Simulation summary

Calculations on NiCo₄Fe₂ in C2/m with MEAM (force field) yield an isotropic shear modulus μ (Hill approximation) of 70.67 GPa, an aggregate Young's modulus Y (VRH) of 189.7 GPa, a ν_VRH of 0.342, a polycrystalline longitudinal sound velocity of 5.883 km s⁻¹, a polycrystalline shear wave velocity of 2.883 km s⁻¹ and an elastic Debye temperature θD of 429.2 K.